Simulation summary

We ran optB88-vdW//rev-vdW-DF2 on the reaction SiI2CH3* → CH3* + SiI2* on Si/Ti-terminated Ti5Si3(0001) (remark: not checked against measurements; the program warned about an electronic state) and found that its reaction energy relative to isolated adsorbed species, without coadsorbate interactions is -0.56 eV.
We ran r²SCAN+rVV10 on an isolated slab of 6 cation layers cleaved from bulk Fm-3m fluorite CeO2 parallel to (100) (29 Å² surface cell, 1 HF added to each of the top and bottom faces) (remark: not checked against measurements) and found that its average bond length of 2-fold coordinated surface F is 2.36 Å, its mean Bader charge of 2-coordinate fluorine at the surface is -0.77 e, its average bond length of 2-fold coordinated surface O is 2.10 Å, its mean Bader charge of 2-coordinate oxygen at the surface is -1.02 e, its average bond length of 4-fold coordinated surface O is 2.41 Å and its mean Bader charge of 4-coordinate oxygen at the surface is -1.21 e.
When a substitutional tellurium impurity at the arsenic site next to a gallium-site vacancy in zinc-blende AsGa (charge -1, spin 1/2, about Cs symmetry, nucleus: As with 3 Ga at 2.42 to 2.45 Å, 3.68 Å from the atom with the most spin, mean of 2 alike) is calculated with PBEsol on HSE06 geometries (remark: sensitive to the k-mesh; the isotropic part lacks core polarization; in a test radical the isotropic part was over 25% off the all-electron value), the ⁷⁵As isotropic hfcc is 77.7 MHz and the ⁷⁵As anisotropic HFCC (A∥ − A_iso)/2 is 16.1 MHz.
We ran PBE0-D3(BJ)/SMD//B3LYP-D4 on the aqueous oxidation of the Ge-Ge bond of Ge(SiH3)2(OH)-GeH3 (a cluster model of SiGe) by peracetic acid (3 further explicit waters, etchant at 1 mol/L, one-step oxidation) (remark: this method missed its lab check; ωB97M-V's barriers for Ge and SiGe are far above those from measured etch rates) and found that its log10 of the pseudo-first-order Eyring rate constant per bond in s⁻¹ at 25 °C and 1 mol/L etchant is -6.7.
When the reaction AlH3(N(CH3)3)* → AlH2(N(CH3)3)* + H* on Al/Ir-terminated IrAl(110) precovered with 3.9 Al per nm² (1.02 nm² of surface per periodic cell) is calculated with rev-vdW-DF2 (remark: the barrier may be far too high, as the path may not begin at the reactant's lowest pose; the saddle has no imaginary mode on a rigid slab; an earlier saddle may be higher), the Al-H bond length in the transition state (breaking bond) is 2.32 Å, the net Bader charge of the adsorbate at the transition state is -1.20 e and the ZPVE correction to the forward barrier height is -0.08 eV.
When an O atom (neighbours Zn at 1.93 Å (which has 4 O), Zn at 1.97 Å (4 O), Zn at 1.98 Å (4 O), Zn at 2.04 Å (4 O)) in amorphous ternary oxide containing indium and zinc in a mole ratio of 1 to 5 (melt-quench model no. 3, without defects) is calculated with r²SCAN ΔSCF (remark: not checked against measurements; a learned potential made the glass), the ΔEB(O 1s) with respect to the pristine-film O average is 0.16 eV.
We ran DD-PBE0 on HSE06 geometries on a substitutional carbon impurity at the nitrogen site next to a nitrogen-site vacancy in h-BN (space group P63/mmc) (at the measured lattice, charge +1, spin 1/2, about Cs symmetry, nucleus: B with 2 N at 1.40 to 1.41 Å, 2.85 Å from the atom with the most spin) and found that its isotropic hyperfine parameter a for ¹¹B is -3.51 MHz, its A_dip(¹¹B) (A∥ = A_iso + 2A_dip) is 0.62 MHz, its e²qQ/h for ¹¹B is -4.06 MHz and its Voronoi spin population of the atom is -0.002 electrons.
When the reaction MoOCl4(g) + 3 SiH4(g) → MoSi2(s) + SiCl4(g) + 5 H2(g) + H2O(g) is calculated with RPBE//rev-vdW-DF2 (remark: this method missed its lab check, putting depositions too far uphill), the reaction energy (electronic) is -3.47 eV, the reaction Gibbs energy at 200 °C with all gaseous species at partial pressures of 1 bar is -4.83 eV, the reaction Gibbs energy at 300 °C with all gaseous species at partial pressures of 1 bar is -5.11 eV and the reaction Gibbs energy at 400 °C with all gaseous species at partial pressures of 1 bar is -5.40 eV.